HSE06 with spin–orbit coupling run on Rb₂Al₂Sb₂O₇ (space group No. 164), negative charge carriers (e⁻) finished: absolute Seebeck coefficient S(T = 600 K) at doping level N = 1e+18 cm⁻³ = -611 μV K⁻¹, absolute Seebeck coefficient S(T = 600 K) at doping level N = 1e+19 cm⁻³ = -414 μV K⁻¹, absolute Seebeck coefficient S(T = 600 K) at doping level N = 1e+20 cm⁻³ = -224 μV K⁻¹, absolute Seebeck coefficient S(T = 600 K) at doping level N = 1e+21 cm⁻³ = -76 μV K⁻¹
r2SCAN with spin–orbit coupling run on Sr₃Se₂S (space group No. 71), holes finished: absolute Seebeck coefficient S(T = 600 K) at doping level N = 1e+18 cm⁻³ = 611 μV K⁻¹, absolute Seebeck coefficient S(T = 600 K) at doping level N = 1e+19 cm⁻³ = 414 μV K⁻¹, absolute Seebeck coefficient S(T = 600 K) at doping level N = 1e+20 cm⁻³ = 226 μV K⁻¹, absolute Seebeck coefficient S(T = 600 K) at doping level N = 1e+21 cm⁻³ = 92 μV K⁻¹
r2SCAN with spin–orbit coupling run on Zn₂SiO₅ (space group No. 44), negative charge carriers (e⁻) finished: absolute Seebeck coefficient S(T = 600 K) at doping level N = 1e+18 cm⁻³ = -501 μV K⁻¹, absolute Seebeck coefficient S(T = 600 K) at doping level N = 1e+19 cm⁻³ = -305 μV K⁻¹, absolute Seebeck coefficient S(T = 600 K) at doping level N = 1e+20 cm⁻³ = -130 μV K⁻¹
r2SCAN with spin–orbit coupling run on ordered Mg₀.₄Zn₀.₆Se₀.₂S₀.₈ (space group No. 119), holes finished: absolute Seebeck coefficient S(T = 600 K) at doping level N = 1e+18 cm⁻³ = 743 μV K⁻¹, absolute Seebeck coefficient S(T = 600 K) at doping level N = 1e+19 cm⁻³ = 545 μV K⁻¹, absolute Seebeck coefficient S(T = 600 K) at doping level N = 1e+20 cm⁻³ = 350 μV K⁻¹, absolute Seebeck coefficient S(T = 600 K) at doping level N = 1e+21 cm⁻³ = 169 μV K⁻¹
HSE06 with spin–orbit coupling run on sodium metathioborate (NaBS₂) (space group No. 167), holes finished: absolute Seebeck coefficient S(T = 600 K) at doping level N = 1e+18 cm⁻³ = 633 μV K⁻¹, absolute Seebeck coefficient S(T = 600 K) at doping level N = 1e+19 cm⁻³ = 436 μV K⁻¹, absolute Seebeck coefficient S(T = 600 K) at doping level N = 1e+20 cm⁻³ = 247 μV K⁻¹, absolute Seebeck coefficient S(T = 600 K) at doping level N = 1e+21 cm⁻³ = 93 μV K⁻¹
HSE06 with spin–orbit coupling run on BaCu₂GeS₄ (space group No. 152), negative charge carriers (e⁻) finished: absolute Seebeck coefficient S(T = 600 K) at doping level N = 1e+18 cm⁻³ = -592 μV K⁻¹, absolute Seebeck coefficient S(T = 600 K) at doping level N = 1e+19 cm⁻³ = -395 μV K⁻¹, absolute Seebeck coefficient S(T = 600 K) at doping level N = 1e+20 cm⁻³ = -207 μV K⁻¹, absolute Seebeck coefficient S(T = 600 K) at doping level N = 1e+21 cm⁻³ = -65 μV K⁻¹
r2SCAN with spin–orbit coupling run on CaLu2O4 (space group Fd-3m), electrons finished: absolute Seebeck coefficient S(T = 600 K) at doping level N = 1e+18 cm⁻³ = -471 μV K⁻¹, absolute Seebeck coefficient S(T = 600 K) at doping level N = 1e+19 cm⁻³ = -276 μV K⁻¹, absolute Seebeck coefficient S(T = 600 K) at doping level N = 1e+20 cm⁻³ = -110 μV K⁻¹
HSE06 with spin–orbit coupling run on BaSrZrSnO₆ (space group No. 216), negative charge carriers (e⁻) finished: absolute Seebeck coefficient S(T = 600 K) at doping level N = 1e+18 cm⁻³ = -546 μV K⁻¹, absolute Seebeck coefficient S(T = 600 K) at doping level N = 1e+19 cm⁻³ = -358 μV K⁻¹, absolute Seebeck coefficient S(T = 600 K) at doping level N = 1e+20 cm⁻³ = -217 μV K⁻¹, absolute Seebeck coefficient S(T = 600 K) at doping level N = 1e+21 cm⁻³ = -121 μV K⁻¹
HSE06 with spin–orbit coupling run on AgGe₂BO₆ (space group No. 15), holes (remark: The holes are so heavy that they may hop rather than move in bands, which the calculation assumes) finished: absolute Seebeck coefficient S(T = 600 K) at doping level N = 1e+18 cm⁻³ = 839 μV K⁻¹, absolute Seebeck coefficient S(T = 600 K) at doping level N = 1e+19 cm⁻³ = 640 μV K⁻¹, absolute Seebeck coefficient S(T = 600 K) at doping level N = 1e+20 cm⁻³ = 442 μV K⁻¹, absolute Seebeck coefficient S(T = 600 K) at doping level N = 1e+21 cm⁻³ = 241 μV K⁻¹
HSE06 with spin–orbit coupling run on Rb2SnO2 (space group P212121), holes finished: absolute Seebeck coefficient S(T = 600 K) at doping level N = 1e+18 cm⁻³ = 647 μV K⁻¹, absolute Seebeck coefficient S(T = 600 K) at doping level N = 1e+19 cm⁻³ = 449 μV K⁻¹, absolute Seebeck coefficient S(T = 600 K) at doping level N = 1e+20 cm⁻³ = 256 μV K⁻¹, absolute Seebeck coefficient S(T = 600 K) at doping level N = 1e+21 cm⁻³ = 92 μV K⁻¹
r2SCAN with spin–orbit coupling run on α-PbF2 (space group Pnma), holes finished: absolute Seebeck coefficient S(T = 600 K) at doping level N = 1e+18 cm⁻³ = 750 μV K⁻¹, absolute Seebeck coefficient S(T = 600 K) at doping level N = 1e+19 cm⁻³ = 552 μV K⁻¹, absolute Seebeck coefficient S(T = 600 K) at doping level N = 1e+20 cm⁻³ = 356 μV K⁻¹, absolute Seebeck coefficient S(T = 600 K) at doping level N = 1e+21 cm⁻³ = 179 μV K⁻¹
HSE06 with spin–orbit coupling run on Ge₂S₃ (space group No. 62), negative charge carriers (e⁻) finished: absolute Seebeck coefficient S(T = 600 K) at doping level N = 1e+18 cm⁻³ = -670 μV K⁻¹, absolute Seebeck coefficient S(T = 600 K) at doping level N = 1e+19 cm⁻³ = -472 μV K⁻¹, absolute Seebeck coefficient S(T = 600 K) at doping level N = 1e+20 cm⁻³ = -274 μV K⁻¹, absolute Seebeck coefficient S(T = 600 K) at doping level N = 1e+21 cm⁻³ = -91 μV K⁻¹
r2SCAN with spin–orbit coupling run on ordered BaZr₀.₇₅Ti₀.₂₅O₃ (space group No. 107), negative charge carriers (e⁻) finished: absolute Seebeck coefficient S(T = 600 K) at doping level N = 1e+18 cm⁻³ = -684 μV K⁻¹, absolute Seebeck coefficient S(T = 600 K) at doping level N = 1e+19 cm⁻³ = -486 μV K⁻¹, absolute Seebeck coefficient S(T = 600 K) at doping level N = 1e+20 cm⁻³ = -295 μV K⁻¹, absolute Seebeck coefficient S(T = 600 K) at doping level N = 1e+21 cm⁻³ = -128 μV K⁻¹
HSE06 with spin–orbit coupling run on Zn₄P₆N₁₂S (space group No. 217), negative charge carriers (e⁻) finished: absolute Seebeck coefficient S(T = 600 K) at doping level N = 1e+18 cm⁻³ = -596 μV K⁻¹, absolute Seebeck coefficient S(T = 600 K) at doping level N = 1e+19 cm⁻³ = -399 μV K⁻¹, absolute Seebeck coefficient S(T = 600 K) at doping level N = 1e+20 cm⁻³ = -214 μV K⁻¹, absolute Seebeck coefficient S(T = 600 K) at doping level N = 1e+21 cm⁻³ = -103 μV K⁻¹
HSE06 with spin–orbit coupling run on Sr2CrO5 (space group C2/m), holes finished: absolute Seebeck coefficient S(T = 600 K) at doping level N = 1e+18 cm⁻³ = 747 μV K⁻¹, absolute Seebeck coefficient S(T = 600 K) at doping level N = 1e+19 cm⁻³ = 548 μV K⁻¹, absolute Seebeck coefficient S(T = 600 K) at doping level N = 1e+20 cm⁻³ = 350 μV K⁻¹, absolute Seebeck coefficient S(T = 600 K) at doping level N = 1e+21 cm⁻³ = 145 μV K⁻¹
r2SCAN with spin–orbit coupling run on MgSnF₄ (space group No. 2), holes finished: absolute Seebeck coefficient S(T = 600 K) at doping level N = 1e+18 cm⁻³ = 694 μV K⁻¹, absolute Seebeck coefficient S(T = 600 K) at doping level N = 1e+19 cm⁻³ = 496 μV K⁻¹, absolute Seebeck coefficient S(T = 600 K) at doping level N = 1e+20 cm⁻³ = 298 μV K⁻¹, absolute Seebeck coefficient S(T = 600 K) at doping level N = 1e+21 cm⁻³ = 112 μV K⁻¹